crystal; symmetry; method; formation energy [eV/atom]
Co₂Sc₂Si₂C; C2/m; r2SCAN meta-GGA; -0.7